DFT results

We ran r²SCAN with HSE06 band edges on barium replacing potassium (Ba_{K}) in K2Sn(NH2)6 (space group R-3) (remark: further charges may be stable) and found that its number of unpaired electrons per defect of charge +1 is 0.00 and its number of unpaired electrons per defect of charge 0 is 1.
When a vacancy on the yttrium sublattice (V_{Y}) in BaYAgSe3 (space group Cmcm) is calculated with r²SCAN+rVV10 with HSE06 band edges (remark: further charges may be stable), the number of unpaired electrons per defect of charge +1 is 0.00, the number of unpaired electrons per defect of charge -1 is 0.00, the number of unpaired electrons per defect of charge -2 is 1 and the number of unpaired electrons per defect of charge -3 is 0.00.
When a vacancy on the tellurium sublattice (V_{Te}) in BaW2TeO9 (space group P21) is calculated with r²SCAN with HSE06 band edges, the number of unpaired electrons per defect of charge +2 is 0.00, the number of unpaired electrons per defect of charge +1 is 1, the number of unpaired electrons per defect of charge 0 is 2, the number of unpaired electrons per defect of charge -2 is 0.00 and the number of unpaired electrons per defect of charge -4 is 0.00.
We ran r²SCAN with HSE06 band edges on an indium-on-niobium antisite (In_{Nb}) in monoclinic InNbO4 and found that its number of unpaired electrons per defect of charge +4 is 2, its number of unpaired electrons per defect of charge +3 is 1, its number of unpaired electrons per defect of charge -1 is 1 and its number of unpaired electrons per defect of charge -2 is 0.00.
When a vacancy on the aluminum sublattice (V_{Al}) in CuAu-ordered InAlAs2 is calculated with r²SCAN+rVV10 with HSE06 band edges (remark: further charges may be stable), the number of unpaired electrons per defect of charge +1 is 0.00, the number of unpaired electrons per defect of charge -2 is 1 and the number of unpaired electrons per defect of charge -3 is 0.00.
We ran r²SCAN with HSE06 band edges on cobalt in an interstitial position (Co_{i}) in WO3 (space group P21/c) (remark: further charges may be stable) and found that its number of unpaired electrons per defect of charge +4 is 1, its number of unpaired electrons per defect of charge +2 is 3, its number of unpaired electrons per defect of charge 0 is 1 and its number of unpaired electrons per defect of charge -1 is 4.
We ran r²SCAN with HSE06 band edges on O vacancy in Pb2SmAl3O8 (space group Pn-3m) (site 8e at 0.14 0.14 0.14) (remark: The perfect crystal gains by a distortion that a defect or a carrier set off in another calculation, so it is probably unstable at 0 K, and these numbers are for the undistorted form) and found that its number of unpaired electrons per defect of charge +2 is 0.00, its number of unpaired electrons per defect of charge +1 is 1, its number of unpaired electrons per defect of charge 0 is 0.00 and its number of unpaired electrons per defect of charge -1 is 1.
We ran r²SCAN with HSE06 band edges on palladium in an interstitial position (Pd_{i}) in 4H-SiC (remark: further charges may be stable) and found that its number of unpaired electrons per defect of charge +2 is 0.00, its number of unpaired electrons per defect of charge +1 is 1 and its number of unpaired electrons per defect of charge 0 is 0.00.